formula	case	method	remark	bond length Ta-H [Å]	shortest bond length Ta-Ta [Å]	longest bond length Ta-Ta [Å]	bond length Ta-C (to the adsorbate) [Å]	bond length Ta-Al (to the adsorbate) [Å]
bare Ta(110) surface	surface Ta atom (bonded to H and 10 Ta, and to C and Al of the adsorbate; 0.1 Å above the adsorbate-free surface's top heavy atom) beside reacted AlMe3 (split into C2H5Al (on Ta), H (on Ta) and CH3 (on Ta)), coverage 0.81 per nm²	r²SCAN+rVV10	other products may be lower	2.04	2.84	3.35	2.49	2.86